Calculated properties

Task: estimate the DD-PBE0 on HSE06 geometries result for Zr on Ga's site in zinc-blende GaP in F-43m (charge -1, spin 1, about Td symmetry, nucleus: Zr with 4 P at 2.51 to 2.52 Å, part of the defect and with the most spin) (remark: not checked against measurements; a mean over unlike nuclei or directions).
Answer: ⁹¹Zr nuclear quadrupole coupling constant (NQCC) 0.00 MHz

Task: estimate the r²SCAN result for a Ga atom (bonded to 6 O; to 5 O without the defect; 3.86 Å from the defect) at interstitial H (charge -1; as H on metal; nearest metals Ga at 1.5 Å, Ga at 1.9 Å, Ga at 2.8 Å, In at 3.0 Å and Ga at 3.1 Å) in a-In-Ga-O (cation ratio In:Ga = 1:2) (remark: not checked against measurements; a learned potential made the glass; usually not the lowest form at this charge; without the cell's charged background, about 0.2 eV higher per unit of positive charge; with the core hole its sign may differ).
Answer: Ga 1s binding energy shift in the initial-state approximation, relative to the Ga mean in the pristine film -0.34 eV and Ga 1s BE shift (initial state only, same atom, defective minus pristine) -0.25 eV

Task: estimate the binary-encounter-Bethe (BEB) theory on G0W0 levels//ωB97X-D3(BJ) result for gaseous AlBr3(thf) (name: tribromo(tetrahydrofuran)aluminium) (remark: not checked against measurements).
Answer: electron-impact total ionization cross section (TICS) at 100 eV 26.2 Å², electron-impact total ionization cross section (TICS) at 200 eV 20.1 Å², electron-impact total ionization cross section (TICS) at 500 eV 11.5 Å² and electron-impact total ionization cross section (TICS) at 1000 eV 6.88 Å²

Task: estimate the r2SCAN ΔSCF on r2SCAN+rVV10 geometries result for a Si atom (in Cl5Si2; bonded to 2 Cl and Si, and to N of the surface) of the adsorbed product of the step N-H* + Si2Cl6 → N-Si(SiCl3)Cl2* + HCl (SiCl3 = trichlorosilyl) on α-cristobalite-type SiO2(101) with a surface NH2 concentration of 4.9 × 10¹⁸ m⁻² (coverage 0.61 per nm²) (remark: its lab check passed, but had no case like this; one of several forms of this termination; the surface is metastable, as it has a lower form; the product may have lower forms).
Answer: Si 2p3/2 BE (vs. E_vac of the adsorbate-free surface, one-point calibration to experiment) 107.07 eV, Si 2p3/2 chemical shift referenced to the substrate's own Si 2p3/2 line 0.05 eV, Si 2p3/2 initial-state shift vs. the substrate line 0.88 eV and Si 2p3/2 XPS shift due to final-state effects, measured from the substrate's own peak -0.83 eV

Q: What does LAK on r2SCAN geometries give for an O atom (bonded to 2 In and 2 Zn; to 2 In and 1 Zn without the defect; 2.66 Å from the defect) at an O vacancy with one H 3.4 Å away (charge -1; as H on metal; the missing O was bonded to 3 In and 1 Zn; the metals nearest to the vacant site are Ga at 1.6 Å, In at 1.7 Å, In at 2.4 Å, Zn at 3.0 Å and In at 3.6 Å) in a-In–Ga–Zn–O with cation ratio In:Ga:Zn = 2:1:1 (remark: such values missed their lab check; a learned potential made the glass; metals trap two of the electrons, and in HSE06 such forms are almost never as stable as charge +1)?
A: The NQCC C_Q for ¹⁷O is -2.86 MHz.

Task: estimate the r2SCAN+rVV10 result for SiH2(NEt2)2 adsorbed on fluorinated bixbyite In2O3(111), with 3.4 bridging F per nm² (coverage 0.56 per nm², intact) (remark: not checked against measurements; at best metastable, as a reacted form is lower in r2SCAN+rVV10; a bond of the surface opens).
Answer: adsorbate binding energy E_b (more negative = stronger binding) -1.96 eV

Q: What does HSE give for a Ga vacancy near the interface of pseudomorphic Al0.5Ga0.5N on GaN(0001) (4.2 Å into the GaN from interface 2, the N face, (000-1), of GaN against Al0.5Ga0.5N, at a site bonded to 4 N) (remark: one site in one model; this method missed its lab check)?
A: The spacing of the (q/q−1) and (q+1/q) charge transition levels, U_eff = ε(q/q−1) − ε(q+1/q), at q = -1 is 0.43 eV and the spacing of the (q/q−1) and (q+1/q) charge transition levels, U_eff = ε(q/q−1) − ε(q+1/q), at q = -2 is 0.42 eV.

Task: estimate the PBEsol (partly with r2SCAN force constants) + T-matrix and Boltzmann transport result for B on Zn's site in ZnInGaO4 in R3m (ordered model, charge +1, no free-carrier scattering, averaged over directions) (remark: the same calculation in r2SCAN missed its lab check on dopants that give free carriers; the defect's scattering is probably a little low; the real, disordered material conducts heat much less well).
Answer: number density of defects degrading the 300 K lattice thermal conductivity by 50% 8e+20 per cm³

Q: What does transition-state theory on rev-vdW-DF2//r2SCAN+rVV10 give for the reaction CH4(g) + H* → CH3* + H2(g) (exchange with a surface group; the two bonds swap partners) at a surface Si atom on H-terminated 4H-SiC(11-20) (1.07 nm² cell) (remark: not checked against measurements)?
A: The log10 of the reaction rate per free site (s⁻¹) from the gas phase at 1 Torr and 1100 °C is -8.0, the log10 of the reaction rate per free site (s⁻¹) from the gas phase at 1 Torr and 1350 °C is -6.1 and the log10 of the reaction rate per free site (s⁻¹) from the gas phase at 1 Torr and 1600 °C is -4.6.

Q: What does r2SCAN with semicore states give for a Zn atom (bonded to 4 O at 1.92 to 2.06 Å) in a-In–Ga–Zn–O with cation ratio In:Ga:Zn = 1:1:2 (defect-free, quenched sample 8) (remark: such values missed their lab check; a learned potential made the glass)?
A: The ⁶⁷Zn C_Q is 15.1 MHz.

Q: What does r²SCAN give for nickel diffusing by the vacancy mechanism in cubic PtAl2 (platinum dialuminide) in Fm-3m, cubic (on Al's site, paired with a vacancy of Al) (remark: not checked against measurements)?
A: The impurity–vacancy binding energy (positive if attractive) is 0.32 eV.

Q: What does rev-vdW-DF2 give for the reaction CHCHCHCHCO* + O* → CCHCHCHCO* + OH* on Pt(111) (remark: not checked against measurements)?
A: The reaction energy E_rxn, non-interacting separate adsorbates is -0.02 eV.